Crystal	System	Functional	Remark	Passivation reaction energy (negative if exothermic) exchanging atoms with Cl2 molecules and O2 molecules (Fermi level at mid-gap of monolayer MoS2) [eV]
Cl_O at a singly Si-coordinated O dangling-bond site near the amorphous SiO2/1L-MoS2 interface	in the amorphous SiO2, 0.5 Å away from interface 1	r2SCAN+rVV10	one site in one model; not checked against measurements	-0.64
O dangling bond (backed by three Hf) with Cl in place of the O near the interface of amorphous HfO2 on monolayer MoS2	in the amorphous HfO2, 1.5 Å away from interface 2	HSE06+D3(BJ)	one site in one model; not checked against measurements	-0.52